Computed values

compound & symmetry & case & method & remark & result \\
\hline
Mo–Br bond cleavage in adsorbed MoBr on Mo(111), leaving Mo* and Br* & - & - & harmonic transition-state theory on optB88-vdW//rev-vdW-DF2 & the same calculation in rev-vdW-DF2 missed its lab check on barriers; only an estimate, as no saddle converged & log10 of the forward rate coefficient in s⁻¹ at 200 °C 9.3; log10 of the forward rate coefficient in s⁻¹ at 300 °C 9.9; log10 of the forward rate coefficient in s⁻¹ at 400 °C 10.3; log10 of the reverse rate coefficient in s⁻¹ per surface site at 300 °C, for unit coverages of the reacting species 9.8 \\
HfN & Fm$\bar{3}$m, cubic & vacancy-mediated migration of rhodium, on the Hf sublattice, in a pair with one Hf vacancy & r2SCAN & not checked against measurements; activation energies built on it missed their lab check & 3D migration barrier 2.77 eV; peak energy of the highest impurity–vacancy exchange step, measured from the most strongly bound impurity–vacancy pair 0.85 eV \\
Ru(10-10) with 4.4 F per nm² on its terrace & - & etch step *RuO + *F → RuOF(g) (the Ru is an adatom, and takes F from the terrace), 0.92 nm² cell & r²SCAN+rVV10 & not checked against measurements; r2SCAN+rVV10's magnetism here may be an artefact; the open-shell product is less sure & reaction energy with the separated products as the final state 5.48 eV; desorption energy of the volatile product 5.51 eV; energy to desorb the gaseous product from its lowest-energy adsorbed form found 6.06 eV \\
CF2O adsorbed on Pt(111) & - & - & optB88-vdW//rev-vdW-DF2 & the same calculation in rev-vdW-DF2 missed its lab check on binding energies & ΔG$_{ads}$ (harmonic approximation, 200 °C, 10 Pa) 0.80 eV; ΔG$_{ads}$ (harmonic approximation, 300 °C, 10 Pa) 1.01 eV; ΔG$_{ads}$ (harmonic approximation, 400 °C, 10 Pa) 1.21 eV \\
MgZnO2 & Pmc21 & Cl on O's site, an ordered alloy, on the 2a site with 2 Mg + 2 Zn neighbours at a mean 1.98 Å & HSE06 & a further charge may be stable; this method missed its lab check & maximum stable charge state 1 e; minimum stable charge q$_{min}$ 0.00 e \\
InGaZnO$_4$ quenched into the amorphous state at 270 K ps⁻¹ & - & O atom (bonded to 2 Ga; 3.70 Å from the defect) at an O vacancy with one H 2.7 Å away (charge -1; as H on metal; the missing O was bonded to 1 In, 1 Ga and 1 Zn; the metals nearest to the vacant site are In at 1.3 Å, Ga at 1.6 Å, Zn at 2.7 Å, In at 3.1 Å and Ga at 3.4 Å) & r2SCAN & such values missed their lab check; a learned potential made the glass; metals trap two of the electrons, and in HSE06 such forms are almost never as stable as charge +1 & ¹⁷O QCC (C_Q) -5.36 MHz; η$_Q$ 0.83 \\
amorphous GaF$_3$ & - & reaction Ga(PMe3)2* + 3 F* → Ga vacancy + GaF3(PMe3)2(g) at a top Ga atom (originally bonded to 5 F), simulation cell with a 1.39 nm² cross-section parallel to the surface & HSE06-D3(BJ)//r²SCAN+rVV10 & not checked against measurements; one site of one small amorphous model & energy cost of releasing the etch product from the surface into the gas phase 3.87 eV \\
outward P diffusion at IrSi(011) (Si-terminated) & - & in the b < a < c setting, P surface density 1.3 atoms/nm², from the most stable site in the top 2.15 Å to the most stable adsorbed site & rev-vdW-DF2 & not checked against measurements; a host atom moved far off its site; metastable, as a structure with a displaced host atom lies over 1 eV lower; a lower route may have been missed; the saddle leads to a state with a displaced host atom & E$_a$ (overall, without ZPE) 0.22 eV; shift in activation energy due to zero-point vibrations -0.02 eV; preexponential factor A at 300 °C 6.1e+12 s⁻¹ \\